Co3Ni24Ge5 [#221] by r2SCAN meta-GGA => formation energy from the elements -0.12 eV/atom
SnV7(BO3)8 [#148] by r²SCAN+U => formation energy from the elements -2.58 eV/atom
ZnSeI4 [#82] by r2SCAN meta-GGA => mean atomic volume 38.4 Å³ per atom
TiPd3Si3 [P-62m] by r2SCAN meta-GGA => mean atomic volume 14.2 Å³ per atom
LiCoMn2S4 [#121], (110) facet by r2SCAN meta-GGA => workfunction 5.64 eV
FrPtTlSb2 [#63], (110) facet by r2SCAN meta-GGA => E_vac − E_VBM 2.97 eV
Bi2Cd2Mn3In4Te8 [#25] by r²SCAN+rVV10 => density 5.76 g/cc, atomization energy per atom 2.94 eV/atom
Na2In3Bi3 [#156], (01-13) facet by DFT (PBEsol) => specific surface energy 0.37 J m⁻²
Cu2ScAlO4 [#15] by r2SCAN meta-GGA => formation energy from the elements -2.40 eV/atom
Pd5Te3 [P321] by r²SCAN+rVV10 => formation energy from the elements -0.35 eV/atom
Mn2NiCu [#139] by OFR2 => mean atomic volume 11.6 Å³ per atom
CdGaAsS [#160], (01-18) facet by r2SCAN meta-GGA => specific surface energy 0.58 J m⁻²
NiCo3S4 [P1] by r²SCAN+rVV10 => density 5.53 g/cc, ΔE vs. competing phases 33 meV atom⁻¹, atomization energy per atom 4.49 eV/atom, DOS at EF 0.23 per eV per atom
CaCl2 [P42/mnm] by r2SCAN meta-GGA => magnetic moment per atom 0.00 μB/atom
Mn7Si2O18 [#136] by r²SCAN+U => shear modulus 141 GPa, modulus of elasticity in tension 359 GPa
Cr3Mn2 [#113] by r²SCAN+rVV10 => magnetic moment per atom 0.30 μB/atom
Fe3InRh2O9 [R-3c] by r²SCAN+U => magnetic moment per atom 0.00 μB/atom
FePd6AlB [#75], (001) facet, another cut by r2SCAN meta-GGA => specific surface energy 1.68 J m⁻²
V3Mn5NiGa3 [#119], double counting: fixed, bands: r2scan, kelvin: 600 by r²SCAN+DMFT at 600 K with a fixed double counting, paramagnetic => Eg (DMFT, paramagnetic) 0.0 eV, maximum persistent local magnetic moment along one axis in the paramagnetic state (DMFT) 1.01 μ_B, maximum DMFT instantaneous local moment √⟨m_z²⟩ 2.27 μ_B
Cu2NiWS5 [P-421m] by r²SCAN+rVV10 => mean atomic volume 20.0 Å³ per atom
CrF3 [#167], (11-20) facet by r²SCAN+U => specific surface energy 1.16 J m⁻²
RbKAuBi [Pnma] by r²SCAN+rVV10 => mean atomic volume 36.2 Å³ per atom
CoNi7 [Fm-3m] by r2SCAN meta-GGA => density 9.23 g/cc, ΔE vs. competing phases 11 meV atom⁻¹, atomization energy per atom 4.66 eV/atom, DOS at EF 1.00 per eV per atom
CuRu3O12 [#161] by r²SCAN+U => formation energy from the elements -0.78 eV/atom